Relaxed structures from a DFT study of interstitial H near the interface of amorphous HfO2 on amorphous Al2O3

They can include metastable forms and reference structures, such as a clean host or a free molecule. Learned potentials proposed many of the starting structures, and made any amorphous part.

A periodic cell (Al52HHf40O158, charge -1), relaxed in r2SCAN:
251
Lattice="11 0 0 0 11 0 0 0 23.3476" pbc="T T T"
Al 3.33 7.153 0.03
O 0.77 4.508 0.159
Hf 0.065 6.545 0.26
Hf 1.211 9.498 0.341
Hf 4.718 2.293 0.447
O 2.436 0.168 0.532
O 9.685 3.073 0.516
O 3.768 5.446 0.55
O 7.132 7.263 0.618
Hf 8.19 1.827 0.796
Hf 4.532 9.988 0.975
Hf 8.086 8.943 1.091
O 1.758 7.606 1.182
O 10.059 8.216 1.167
O 4.443 7.819 1.34
O 8.613 10.975 1.48
O 7.492 4.984 1.591
O 1.004 1.935 1.681
O 6.33 9.821 1.803
Hf 5.378 5.816 1.853
O 4.419 1.146 2.015
O 5.084 3.753 1.961
O 10.201 5.632 2.026
Hf 0.084 3.765 2.159
O 0.885 9.87 2.348
O 7.07 1.759 2.607
O 3.443 9.929 2.649
Hf 2.359 0.722 2.758
O 1.653 4.411 3.054
Hf 2.91 7.99 3.073
Hf 10.675 8.344 3.153
O 8.454 9.034 3.174
Hf 8.444 5.262 3.339
O 3.919 6.275 3.334
Hf 7.392 10.894 3.372
O 9.552 3.474 3.536
O 6.606 6.464 3.488
Hf 5.297 2.626 3.667
O 1.187 7.185 3.709
O 3.485 1.828 4.139
O 9.43 6.964 4.182
O 7.091 3.962 4.333
O 1.262 0.861 4.438
O 8.97 0.555 4.485
O 4.512 4.221 4.614
Hf 2.61 5.159 4.616
Hf 7.467 7.932 4.733
O 6.355 9.746 4.717
O 3.217 8.531 4.955
O 10.774 9.162 4.981
O 6.456 1.549 5.144
Hf 8.391 2.505 5.053
Hf 10.773 0.113 5.486
O 1.905 3.515 5.572
Hf 5.713 5.553 5.638
O 7.75 6.041 5.735
O 5.761 7.583 5.864
O 1.331 6.056 6.049
Hf 4.643 9.283 6.022
O 4.177 0.262 6.078
Hf 2.634 1.633 6.109
O 10.061 5.087 6.117
Hf 10.538 7.183 6.084
O 10.284 2.085 6.177
O 8.574 8.608 6.224
O 3.815 5.866 6.471
O 1.416 0.024 6.825
O 8.098 3.179 6.902
O 4.343 2.817 6.994
Hf 0.641 4.136 7.021
Hf 5.647 1.242 7.196
O 0.923 8.216 7.31
O 9.899 10.626 7.406
O 7.729 0.827 7.498
O 6.279 5.012 7.51
Hf 8.424 5.114 7.475
Hf 7.923 9.838 7.586
Hf 2.554 6.964 7.669
O 5.884 10.117 7.679
O 1.596 2.431 7.832
O 9.599 6.928 7.849
O 3.705 8.702 7.833
Hf 9.427 1.798 8.083
O 10.064 3.814 8.411
O 1.512 5.332 8.402
Hf 0.64 9.944 8.367
Hf 4.886 4.043 8.629
O 3.867 0.799 8.658
O 6.004 2.363 8.924
O 4.141 5.906 9.321
O 10.984 0.83 9.362
O 8.383 9.248 9.376
Hf 4.275 9.935 9.419
O 8.353 5.495 9.517
Hf 2.194 1.668 9.621
O 3.195 3.512 9.675
O 2.114 10.363 9.727
O 2.236 7.313 9.905
Hf 9.418 7.333 9.861
O 10.987 8.673 9.899
O 8.843 2.184 9.978
O 5.787 8.461 10.025
Hf 2.201 5.238 10.301
O 5.848 10.95 10.412
O 0.81 3.782 10.532
Hf 9.569 4.067 10.509
O 5.607 3.987 10.784
Hf 5.577 1.895 10.876
Hf 4.527 7.153 10.898
O 10.507 6.029 10.985
Hf 7.237 9.605 11.081
O 3.696 1.485 11.248
O 3.619 8.981 11.207
Hf 10.156 0.875 11.296
Hf 1.504 8.904 11.352
O 8.375 7.87 11.494
O 1.262 1.446 11.588
O 8.209 0.292 11.757
O 8.221 4.426 12.02
O 3.211 5.94 12.014
O 6.142 6.502 12.029
O 10.16 2.754 12.071
Al 6.496 4.754 12.057
O 10.947 10.121 12.065
Al 0.874 3.185 12.212
Al 2.718 1.19 12.735
O 6.425 2.071 12.701
Al 10.747 6.257 12.749
O 1.12 7.421 12.731
Al 7.497 7.321 12.986
O 6.856 9.095 13.02
O 0.656 4.774 13.085
O 2.093 10.43 13.197
Al 8.089 1.341 13.324
O 2.235 2.893 13.354
O 9.075 6.306 13.528
O 9.836 0.813 13.582
Al 2.726 6.621 13.647
O 4.213 0.617 13.661
O 6.573 4.579 13.846
Al 0.284 10.673 13.841
O 3.651 8.173 13.875
Al 8.362 4.544 13.968
Al 5.591 1.523 14.202
O 8.607 2.812 14.281
Al 3.532 9.97 14.268
O 7.007 0.471 14.525
O 4.382 5.849 14.478
Al 1.527 4.059 14.676
O 6.78 7.275 14.738
Al 6.815 9.709 14.696
O 0.85 1.178 14.883
Al 10.204 2.116 14.899
Al 4.925 7.507 14.994
H 1.411 8.256 15.039
Al 5.386 4.598 15.132
O 1.982 5.771 15.077
O 10.549 9.739 15.121
O 10.822 3.8 15.318
O 5.156 9.494 15.307
O 5.217 2.79 15.396
O 8.13 9.168 15.728
O 8.421 5.187 15.789
O 3.039 10.772 15.792
Al 8.234 7.319 15.919
O 2.389 3.152 15.989
Al 2.166 1.306 16.053
O 10.015 7.084 16.154
Al 0.28 8.445 16.195
O 9.604 1.208 16.287
Al 10.243 5.197 16.41
Al 9.348 10.368 16.371
O 4.346 7.337 16.66
Al 2.25 6.24 16.825
O 5.854 4.871 16.884
Al 4.339 10.272 17.003
Al 5.509 2.381 17.165
O 5.301 0.705 17.312
Al 7.644 4.659 17.335
O 0.728 5.421 17.34
O 1.605 7.81 17.341
O 7.248 2.835 17.378
O 7.373 7.126 17.506
Al 8.523 1.642 17.564
O 10.504 9.712 17.562
O 8.069 10.957 17.674
O 2.483 1.532 17.761
Al 2.523 3.376 17.775
Al 5.627 7.608 17.809
O 9.57 4.386 17.932
O 3.196 5.151 17.894
O 5.538 9.325 18.044
O 2.969 10.049 18.233
O 4.414 3.146 18.426
Al 4.903 4.969 18.448
Al 2.094 8.654 18.747
Al 6.889 10.232 18.709
O 1.172 3.529 18.97
Al 0.157 5.037 19.025
O 9.155 2.055 19.133
O 7.609 5.11 19.091
O 5.314 6.576 19.181
Al 10.711 10.359 19.188
Al 2.693 0.495 19.262
Al 8.017 6.951 19.283
O 9.73 6.852 19.538
O 7.659 8.839 19.524
O 0.866 0.621 19.572
Al 8.821 3.832 19.586
O 0.675 9.004 19.758
O 1.116 6.232 19.989
O 3.056 7.922 20.001
O 6.716 0.418 20.103
Al 1.008 2.287 20.208
O 2.762 1.979 20.308
O 5.362 4.429 20.279
Al 3.985 3.203 20.386
O 9.464 10.771 20.367
Al 8.287 1.267 20.519
Al 0.008 7.546 20.471
O 10.264 4.219 20.554
O 3.801 10.642 20.562
Al 2.693 6.305 20.792
O 7.843 3.026 20.862
Al 5.729 6.084 20.986
O 7.275 6.967 21.024
O 2.999 4.528 21.137
Al 7.263 8.706 21.232
Al 4 8.89 21.163
Al 5.303 0.313 21.267
O 5.079 2.241 21.429
Al 6.395 3.488 21.642
O 5.684 9.371 21.576
O 4.348 6.962 21.744
O 0.497 2.415 21.923
Al 9.574 10.616 22.108
O 0.077 8.074 22.194
O 8.508 1.002 22.303
Al 10.389 3.871 22.354
O 6.397 5.091 22.424
O 1.958 6.347 22.447
O 8.417 9.304 22.44
O 9.457 5.54 22.735
O 3.139 8.967 22.801
Al 2.524 4.564 22.91
O 0.097 10.948 22.887
O 5.199 0.401 23.049
O 2.847 2.803 23.247
Al 1.371 1.557 23.287
O 6.645 2.725 23.301
Al 7.786 5.736 23.326

A periodic cell (Al52HHf40O158, net moment 1 μB), relaxed in r2SCAN:
251
Lattice="11 0 0 0 11 0 0 0 23.3476" pbc="T T T"
Al 3.304 7.176 0.013
O 0.751 4.534 0.149
Hf 0.048 6.573 0.235
Hf 4.689 2.311 0.441
Hf 1.188 9.521 0.356
O 2.409 0.188 0.54
O 9.666 3.098 0.515
O 3.749 5.467 0.528
O 7.135 7.271 0.631
Hf 8.167 1.859 0.811
Hf 4.523 10.002 0.973
Hf 8.078 8.957 1.096
O 1.743 7.616 1.164
O 10.075 8.261 1.153
O 4.426 7.838 1.322
O 8.601 10.999 1.479
O 7.478 4.98 1.597
O 0.985 1.956 1.684
O 6.323 9.838 1.8
Hf 5.352 5.828 1.851
O 4.402 1.166 2.011
O 5.06 3.77 1.958
O 10.189 5.672 2.02
Hf 0.074 3.792 2.152
O 0.892 9.863 2.371
O 7.057 1.774 2.62
O 3.442 9.949 2.649
Hf 2.346 0.736 2.759
O 1.645 4.416 3.055
Hf 2.902 8.008 3.063
Hf 10.675 8.312 3.158
O 8.454 9.037 3.174
Hf 8.432 5.273 3.34
O 3.909 6.29 3.317
Hf 7.394 10.905 3.374
O 9.551 3.499 3.547
O 6.601 6.468 3.501
Hf 5.286 2.642 3.665
O 1.201 7.166 3.705
O 3.475 1.843 4.138
O 9.428 6.964 4.202
O 7.089 3.976 4.352
O 8.97 0.569 4.493
O 1.259 0.865 4.454
O 4.51 4.244 4.603
Hf 2.598 5.179 4.611
Hf 7.466 7.94 4.74
O 6.353 9.752 4.712
O 3.214 8.534 4.949
O 10.781 9.149 4.986
Hf 8.394 2.52 5.067
O 6.46 1.563 5.155
Hf 10.768 0.102 5.491
O 1.903 3.529 5.58
Hf 5.726 5.558 5.635
O 7.758 6.053 5.763
O 5.76 7.588 5.864
Hf 4.64 9.286 6.013
O 4.177 0.267 6.062
Hf 2.627 1.631 6.1
O 1.325 6.062 6.07
Hf 10.516 7.198 6.13
O 10.281 2.082 6.205
O 10.055 5.109 6.172
O 8.575 8.618 6.235
O 3.817 5.867 6.458
O 1.41 0.021 6.839
O 8.1 3.187 6.924
O 4.351 2.831 6.973
Hf 0.643 4.143 7.032
Hf 5.658 1.245 7.174
O 0.92 8.204 7.342
O 9.899 10.618 7.415
O 7.736 0.821 7.528
O 6.288 5.038 7.531
Hf 8.424 5.123 7.517
Hf 7.928 9.829 7.614
Hf 2.573 6.944 7.673
O 5.885 10.124 7.664
O 1.601 2.436 7.833
O 3.707 8.701 7.842
O 9.573 6.958 7.91
Hf 9.429 1.797 8.103
O 10.065 3.806 8.438
O 1.502 5.337 8.434
Hf 0.637 9.935 8.374
O 3.861 0.815 8.616
Hf 4.881 4.036 8.585
O 6.01 2.376 8.9
O 4.091 5.898 9.235
O 10.97 0.809 9.387
O 8.418 9.233 9.405
Hf 4.296 9.977 9.392
Hf 2.201 1.671 9.607
O 8.408 5.484 9.585
O 3.233 3.502 9.71
O 2.128 10.361 9.72
Hf 9.43 7.33 9.932
O 0.011 8.661 9.94
O 8.874 2.187 10.043
O 2.282 7.314 9.966
O 5.803 8.483 9.982
Hf 2.196 5.193 10.319
O 5.906 10.988 10.346
O 0.85 3.649 10.486
Hf 9.62 4.037 10.538
O 5.667 4.008 10.774
Hf 4.48 7.179 10.78
Hf 5.615 1.928 10.862
O 10.659 5.992 10.966
Hf 7.227 9.619 11.059
O 3.745 1.442 11.22
O 3.659 9.022 11.212
Hf 10.19 0.85 11.331
Hf 1.555 8.929 11.348
O 1.316 1.362 11.578
O 8.325 7.848 11.567
O 8.246 0.259 11.78
Al 6.531 4.824 12.036
O 3.315 5.939 11.976
O 6.04 6.537 12.014
O 8.272 4.5 12.059
O 10.976 10.102 12.107
O 10.253 2.741 12.164
Al 1.001 3.071 12.188
Al 2.792 1.108 12.709
O 6.463 2.049 12.698
Al 0.111 6.137 12.668
O 1.265 7.447 12.784
O 1.084 4.719 12.917
Al 7.218 7.468 13.009
O 6.655 9.192 12.991
O 2.122 10.409 13.225
Al 8.089 1.27 13.352
O 2.311 2.737 13.398
O 4.281 0.56 13.635
Al 2.83 6.559 13.609
O 9.817 0.713 13.662
O 6.596 4.611 13.83
O 9.77 5.825 13.753
H 9.12 6.63 13.768
Al 0.323 10.64 13.885
Al 8.402 4.451 13.951
O 3.537 8.184 14.022
Al 5.605 1.532 14.189
O 8.607 2.745 14.296
Al 3.56 9.995 14.297
O 4.37 5.856 14.52
O 6.99 0.465 14.566
Al 1.607 4.042 14.644
Al 6.738 9.711 14.71
O 6.591 7.415 14.819
O 0.832 1.155 14.913
Al 10.229 2.096 14.886
O 1.953 5.825 15.048
Al 5.412 4.605 15.122
Al 4.801 7.538 15.111
O 10.875 3.793 15.231
O 10.772 9.61 15.209
O 5.225 2.8 15.379
O 5.102 9.52 15.389
O 8.156 9.221 15.646
O 8.373 5.186 15.748
O 3.032 10.822 15.786
Al 8.116 7.378 15.906
Al 2.161 1.341 16.047
O 2.422 3.183 15.991
O 9.881 7.101 16.235
O 9.626 1.222 16.313
Al 10.219 5.193 16.329
Al 9.287 10.431 16.359
Al 10.997 8.445 16.517
Al 2.255 6.263 16.797
O 4.205 7.345 16.757
O 5.835 4.895 16.877
Al 4.308 10.326 17.021
Al 5.494 2.406 17.16
O 1.571 7.921 17.151
Al 7.634 4.664 17.314
O 0.685 5.506 17.291
O 5.279 0.738 17.353
O 7.23 2.857 17.364
O 7.291 7.197 17.498
O 7.994 0.001 17.624
Al 8.506 1.675 17.563
O 10.315 9.71 17.637
O 2.459 1.554 17.757
Al 2.522 3.389 17.784
O 9.557 4.378 17.874
O 3.16 5.171 17.899
Al 5.551 7.644 17.855
O 5.481 9.358 18.075
O 2.921 10.083 18.211
O 4.396 3.173 18.417
Al 4.881 4.985 18.447
Al 2.086 8.661 18.679
Al 6.846 10.278 18.706
O 1.135 3.557 18.926
Al 0.129 5.069 18.977
O 9.129 2.07 19.136
O 7.611 5.145 19.054
O 5.279 6.58 19.194
Al 10.672 10.391 19.238
Al 2.66 0.522 19.262
Al 7.991 6.991 19.261
O 9.716 6.883 19.481
O 7.644 8.887 19.509
O 0.832 0.65 19.566
Al 8.806 3.857 19.573
O 0.655 9 19.674
O 1.109 6.268 19.926
O 3.043 7.942 19.944
O 6.693 0.455 20.102
Al 0.972 2.333 20.192
O 2.728 2.02 20.287
O 5.356 4.444 20.278
Al 3.969 3.225 20.389
Al 10.988 7.559 20.443
O 9.434 10.8 20.398
Al 8.259 1.301 20.535
O 10.256 4.25 20.527
O 3.768 10.671 20.545
Al 2.676 6.327 20.763
O 7.833 3.066 20.863
Al 5.71 6.106 20.991
O 7.251 7 20.992
O 2.977 4.553 21.115
Al 3.966 8.914 21.142
Al 7.24 8.739 21.217
Al 5.274 0.333 21.261
O 5.057 2.261 21.427
O 5.653 9.397 21.546
Al 6.378 3.512 21.646
O 4.315 6.991 21.72
O 0.467 2.438 21.911
Al 9.534 10.648 22.143
O 0.044 8.089 22.154
O 8.472 1.036 22.316
Al 10.365 3.894 22.345
O 6.384 5.122 22.424
O 1.932 6.37 22.414
O 8.381 9.328 22.444
O 9.437 5.554 22.721
O 3.108 8.99 22.783
Al 2.502 4.586 22.893
O 0.072 10.97 22.895
O 5.17 0.417 23.041
O 2.821 2.823 23.231
Al 1.341 1.578 23.286
O 6.619 2.748 23.303
Al 7.776 5.74 23.341

A periodic cell (Al52HHf40O158, charge +1), relaxed in r2SCAN:
251
Lattice="11 0 0 0 11 0 0 0 23.3476" pbc="T T T"
Al 3.302 7.17 0.025
O 0.752 4.524 0.151
Hf 0.046 6.564 0.241
Hf 4.689 2.292 0.443
Hf 1.192 9.512 0.361
O 2.415 0.177 0.549
O 9.67 3.086 0.517
O 3.748 5.461 0.535
O 7.135 7.269 0.617
Hf 8.171 1.848 0.819
Hf 4.521 9.994 0.988
Hf 8.079 8.948 1.104
O 1.745 7.61 1.168
O 10.076 8.251 1.157
O 4.425 7.832 1.331
O 8.601 10.989 1.486
O 7.473 4.977 1.594
O 0.983 1.945 1.683
O 6.323 9.829 1.807
Hf 5.35 5.815 1.852
O 4.41 1.149 2.015
O 5.058 3.756 1.953
O 10.184 5.658 2.018
Hf 0.072 3.779 2.152
O 0.891 9.861 2.373
O 7.065 1.771 2.631
O 3.443 9.938 2.671
Hf 2.338 0.723 2.76
O 1.649 4.41 3.041
Hf 2.899 7.998 3.074
Hf 10.672 8.315 3.163
O 8.45 9.032 3.181
Hf 8.434 5.27 3.334
O 3.911 6.283 3.327
Hf 7.386 10.897 3.376
O 9.547 3.492 3.547
O 6.6 6.463 3.501
Hf 5.277 2.63 3.66
O 1.192 7.161 3.701
O 3.464 1.833 4.134
O 9.426 6.96 4.202
O 7.082 3.976 4.351
O 8.959 0.562 4.5
O 1.244 0.856 4.451
O 4.503 4.231 4.593
Hf 2.592 5.164 4.6
Hf 7.461 7.934 4.74
O 6.348 9.747 4.723
O 3.2 8.498 4.974
O 10.775 9.145 4.995
Hf 8.383 2.517 5.057
O 6.445 1.56 5.157
Hf 10.754 0.099 5.49
O 1.881 3.519 5.567
Hf 5.726 5.55 5.613
O 7.754 6.052 5.764
O 5.746 7.575 5.859
Hf 4.633 9.275 6.013
O 4.159 0.253 6.062
Hf 2.61 1.625 6.087
O 1.325 6.059 6.059
Hf 10.51 7.194 6.128
O 10.275 2.082 6.204
O 10.047 5.112 6.172
O 8.567 8.612 6.24
O 3.818 5.816 6.481
O 1.395 0.02 6.842
O 4.32 2.815 6.944
O 8.096 3.184 6.918
Hf 0.631 4.138 7.021
Hf 5.642 1.237 7.159
O 0.912 8.198 7.343
O 9.882 10.615 7.425
O 7.716 0.816 7.525
O 6.282 5.028 7.516
Hf 8.41 5.121 7.512
Hf 7.915 9.825 7.61
Hf 2.57 6.936 7.652
O 5.871 10.115 7.67
O 1.595 2.44 7.833
O 9.567 6.957 7.92
O 3.7 8.691 7.851
Hf 9.406 1.803 8.09
O 10.054 3.812 8.437
O 1.484 5.343 8.424
Hf 0.626 9.928 8.364
Hf 4.836 4.048 8.522
O 3.847 0.813 8.623
O 5.974 2.398 8.869
O 4.064 5.904 9.222
O 10.962 0.821 9.379
O 8.387 9.22 9.417
Hf 4.279 9.976 9.39
Hf 2.189 1.665 9.599
O 8.379 5.488 9.587
O 3.221 3.502 9.707
O 2.109 10.358 9.723
Hf 9.401 7.333 9.926
O 10.983 8.665 9.941
O 8.842 2.196 10.026
O 2.263 7.317 9.978
O 5.786 8.486 10.017
O 5.895 0.009 10.338
Hf 2.18 5.195 10.299
O 0.818 3.686 10.502
Hf 9.604 4.04 10.521
Hf 5.58 1.962 10.826
O 5.667 4.024 10.758
Hf 4.438 7.176 10.769
O 10.622 6.014 10.959
Hf 7.211 9.664 11.043
O 3.724 1.448 11.218
O 3.637 9.023 11.212
Hf 10.187 0.846 11.305
Hf 1.537 8.928 11.342
O 1.292 1.388 11.583
O 8.321 7.858 11.635
O 8.24 0.276 11.78
Al 6.54 4.801 12.03
O 3.269 5.931 11.986
O 6.01 6.508 11.993
O 10.204 2.723 12.137
O 8.302 4.561 12.088
O 10.965 10.11 12.108
Al 0.947 3.098 12.192
Al 2.774 1.143 12.705
O 6.46 2.099 12.662
Al 0.024 6.189 12.659
O 1.232 7.457 12.81
Al 7.132 7.498 12.91
O 0.912 4.727 12.979
O 6.618 9.216 12.98
O 2.123 10.429 13.21
Al 8.103 1.337 13.317
O 2.295 2.798 13.369
O 4.272 0.6 13.641
Al 2.826 6.588 13.614
O 9.807 0.724 13.675
O 9.549 6.134 13.691
O 6.609 4.636 13.833
Al 0.327 10.662 13.866
Al 8.399 4.502 13.971
O 3.567 8.2 14.002
Al 5.601 1.588 14.159
O 8.623 2.788 14.288
Al 3.57 10.006 14.266
O 7.001 0.54 14.538
O 4.404 5.902 14.505
H 9.783 6.604 14.536
Al 1.593 4.045 14.636
O 6.788 7.317 14.694
Al 6.772 9.81 14.668
O 0.845 1.173 14.897
Al 10.223 2.096 14.89
O 1.967 5.819 15.048
Al 5.418 4.635 15.117
Al 4.873 7.567 15.075
O 10.788 9.632 15.2
O 10.862 3.802 15.25
O 5.216 2.844 15.354
O 5.172 9.49 15.351
O 8.169 9.247 15.6
O 8.425 5.156 15.775
O 3.041 10.784 15.774
Al 2.179 1.323 16.038
O 2.408 3.178 15.986
Al 8.12 7.444 15.963
O 9.908 7.114 16.093
O 9.633 1.23 16.324
Al 9.313 10.442 16.349
Al 10.22 5.079 16.408
Al 0.037 8.463 16.491
O 4.3 7.378 16.726
Al 2.224 6.239 16.795
O 5.857 4.91 16.87
Al 4.323 10.314 17.014
Al 5.484 2.415 17.128
O 1.595 7.914 17.136
O 5.263 0.75 17.252
Al 7.634 4.627 17.316
O 0.654 5.525 17.323
O 7.224 2.839 17.354
O 7.313 7.233 17.511
Al 8.499 1.659 17.574
O 10.318 9.684 17.626
O 8.007 10.978 17.62
O 2.469 1.538 17.747
Al 2.537 3.372 17.781
O 9.559 4.315 17.903
O 3.166 5.179 17.872
Al 5.571 7.672 17.883
O 5.511 9.387 18.09
O 2.938 10.069 18.204
O 4.398 3.179 18.394
Al 4.886 4.994 18.438
Al 2.103 8.649 18.679
Al 6.9 10.248 18.742
O 1.149 3.556 18.925
Al 0.139 5.064 19.027
O 7.625 5.138 19.044
O 9.119 2.051 19.146
O 5.299 6.582 19.197
Al 10.68 10.38 19.236
Al 2.671 0.509 19.258
Al 8.008 6.967 19.289
O 9.741 6.849 19.464
O 7.676 8.856 19.537
O 0.841 0.64 19.554
Al 8.809 3.838 19.589
O 0.662 8.984 19.66
O 1.128 6.265 19.939
O 3.058 7.933 19.942
O 6.705 0.445 20.102
Al 0.985 2.322 20.19
O 2.741 2.014 20.27
O 5.363 4.436 20.265
Al 3.977 3.221 20.392
Al 10.998 7.551 20.446
O 9.442 10.784 20.397
O 10.263 4.242 20.533
O 3.771 10.661 20.543
Al 8.265 1.29 20.551
Al 2.691 6.324 20.781
O 7.84 3.06 20.878
Al 5.711 6.09 21
O 7.265 6.97 21.008
O 2.987 4.547 21.12
Al 3.972 8.906 21.148
Al 7.248 8.71 21.245
Al 5.279 0.32 21.261
O 5.064 2.25 21.422
O 5.662 9.382 21.532
Al 6.38 3.496 21.657
O 4.318 6.98 21.725
O 0.474 2.429 21.906
Al 9.545 10.633 22.145
O 0.042 8.081 22.152
O 8.482 1.021 22.322
Al 10.371 3.883 22.354
O 6.376 5.105 22.43
O 1.933 6.362 22.422
O 8.39 9.318 22.453
O 9.438 5.543 22.72
O 3.112 8.981 22.785
Al 2.504 4.576 22.901
O 0.083 10.963 22.892
O 5.166 0.398 23.039
O 2.823 2.81 23.229
Al 1.343 1.565 23.286
O 6.62 2.727 23.307
Al 7.774 5.733 23.338
